Computed values

According to DFT-PBE, Fe4Co [Fmmm, orthorhombic] (-1% uniaxial strain along [010]) has a volume of 11.4 Å³ per atom.
At the rigid-ion Morse (force field) level, Zn2SnSiO6 [R3, rhombohedral] shows a volume of 9.9 Å³ per atom.
According to MACE-MPA-0 (machine-learned potential), CdCoSe2 [Cm] has a volume of 24.4 Å³ per atom.
According to PBE+D3(BJ), GaBNAs [P-6m2] (at 2 GPa) has a volume of 15.8 Å³ per atom.